CoPtNi6 (P-6m2, No. 187) | LDA | density of states within about 0.4 eV of the Fermi energy: 1.525 states/eV per atom | spin polarization P close to the Fermi level: -63.69 % | maximum site-projected spin moment: 1.803 μB
BaMnGa3 (P4/mmm), Al substituting for Ga, 1 in 18 | PBE0 | total spin moment per cell: 0.000 μB | maximum site-projected spin moment: 3.255 μB
Hf4SeSTe6 (P3m1, No. 156) | PBEsol (remark: doubtful: it includes the strain energy of another functional's geometry) | formation energy referenced to the P-3m1 phases of Hf2SeTe3 and Hf2STe3: -0.707 meV atom⁻¹
CsB3H3 (Fm-3m, No. 225), substitutional Al impurity at the B site (Al_B), on 1 of 24 sublattice sites | MACE-MPA-0 (machine-learned potential) | substitution energy: 2.29 eV
ordered CsI0.5Br1.5 (Cm, No. 8) | r²SCAN (remark: doubtful: the cell and its end members may not have kept one structure) | formation energy referenced to the C2/m phases of CsBr2 and CsI2: -37.84 meV atom⁻¹
ZrTa3C4 (I4/mmm, No. 139), neutral vacancy on the C sublattice (V_C) (next to 4 Ta and 2 Zr), 32 atoms per supercell, pure elements as reference | MS-PBEl (remark: doubtful: it includes the strain energy of another functional's geometry) | E_f: 0.58 eV
BaPt2Sb2 (C2/m, No. 12) | r2SCAN+rVV10+SOC (remark: doubtful: it includes the strain energy of another functional's geometry) | formation energy per atom: -0.86 eV/atom
CuGa2AsSe2 (Cmc21) | r²SCAN (remark: doubtful) | harmonic mean of the directional hole effective masses: 1.506 mₑ
Mo8AlCdGe2C4 (Imm2) | HSE06 (remark: doubtful: it includes the strain energy of another functional's geometry) | formation energy per atom: -0.07 eV/atom
Zr2Ni2Sb, film with its surfaces parallel to the (100) planes, thickness ≈ 10 Å, indices referred to the ordered cell, Au substituted for the outermost Ni | HSE06 | calculated Eg: 0.00 eV
Cr2Mn (P-3m1, No. 164), (11-20) slab, film 9.8 angstroms in thickness | HSE06 | calculated Eg: 0.00 eV
ilmenite-type ZnSiO3 (R-3, No. 148), substitutional Ga impurity at the Zn site (Ga_Zn), on 1 of 8 sublattice sites | MACE-MPA-0+D3(BJ) (machine-learned potential) | substitution energy: 0.27 eV
SrPtAuAl5 (Imm2, No. 44), (100) slab, film 8.2 angstroms in thickness | PBEsol | surface energy: 1.27 J/m2
AlB3N3As (Pm), neutral N vacancy (site 1 of 3), 32-atom cell | LDA | density of states within about 0.4 eV of the Fermi energy: 0.129 states/eV per atom
BaLa3 (R-3m, No. 166) | HISS+SOC | density of states within about 0.2 eV of the Fermi energy: 1.335 states/eV per atom | mean Fermi velocity ⟨vF⟩: 2.827 10⁵ m/s
ScPdNiSi3 (C2/m), In substituting for Pd, 1 in 8 | PBEsol | substitution energy: 1.80 eV
InAl3N3As (Pm, No. 6) | r2SCAN+SOC | density of states within about 0.4 eV of the Fermi energy: 0.042 states/eV per atom
CaCu9Cd2, film with its surfaces parallel to the (100) planes, approximately 8 Å thick, with Ag on the outermost Cd sites | HSE06 | workfunction: 4.25 eV
MnAl6 (Cmcm, No. 63) | r2SCAN+rVV10 | density of states within about 0.4 eV of the Fermi energy: 0.313 states/eV per atom
SnSi3C (Imm2), (010) surface, 7.5 Å film | PBEsol | surface energy: 1.40 J/m2
Ga6AlP5As2 (Cm, No. 8), neutral vacancy on the As sublattice (V_As) (site 2 of 2), 42-site supercell | HSE06 | calculated widest band gap in the vicinity of the Fermi level: 0.913 eV | calculated HOMO-LUMO energy gap ΔEHL: 0.545 eV | total spin moment per cell: 1 μB | maximum site-projected spin moment: 0.187 μB
CuAsO4 (I41md, No. 109), (110) slab, film 9.0 angstroms in thickness | v2-sregTM | E_vac − E_VBM: 7.64 eV
Ca3In2As4 (C2/m, No. 12) | PET-OMat-S (machine-learned potential) | formation energy per atom: -0.78 eV/atom
VNbO4 (Cmm2), (100) surface, 13.1 Å film | PBEsol | mean nearest-neighbour (NN) spacing: 1.897 Å | film thickness measured between the outermost atomic centers: 12.50 Å | closest atom–atom distance: 1.772 Å
Mg2SiO4 (I-42d, No. 122), substitutional N impurity at the O site (N_O), on 1 of 24 sublattice sites | AM05 (remark: doubtful) | calculated widest band gap in the vicinity of the Fermi level: 2.740 eV; vs measured: undoped Mg2SiO4 (forsterite, Pnma): band gap 8.8 eV
Fe2Pd5 (C2/c, No. 15), (001) slab, film 7.0 angstroms in thickness | r²SCAN | density of states within about 0.2 eV of the Fermi energy: 0.733 states/eV per atom | spin polarization P close to the Fermi level: -57.34 % | maximum site-projected spin moment: 3.459 μB
La3Bi7 (Cmmm, No. 65) | PET-MAD-S 1.6 (machine-learned potential) (remark: without LO-TO splitting) | top zone-centre optical mode: 105 cm^-1
AcAlS3 (C2/m, No. 12), substitutional Te impurity at the S site (Te_S) (next to 2 Al), on 1 of 18 sublattice sites | HSE06 | calculated widest band gap in the vicinity of the Fermi level: 2.591 eV | calculated HOMO-LUMO energy gap ΔEHL: 2.591 eV
γ2-Mn5Al8 (R3m, No. 160), substitutional Si impurity at the Mn site (Si_Mn) (next to 6 Al and 6 Mn), on 1 of 10 sublattice sites | optB88-vdW | density of states within about 0.4 eV of the Fermi energy: 0.741 states/eV per atom | spin polarization P close to the Fermi level: -10.98 % | total spin moment per cell: 17.88 μB | maximum site-projected spin moment: 2.521 μB
SrPdF6 (R-3, No. 148), neutral vacancy on the F sublattice (V_F), 32-site supercell | r2SCAN+D3(BJ)-ATM | total spin moment per cell: 1 μB | maximum site-projected spin moment: 0.615 μB
Nb4AuAlC2 (P-6m2, No. 187) | PET-OMat-S (machine-learned potential) | formation energy per atom: -0.47 eV/atom
MgRuFeP2 (I-4m2, No. 119), substitutional Pt impurity at the Ru site (Pt_Ru), on 1 of 5 sublattice sites | PBEsol | substitution energy: 0.45 eV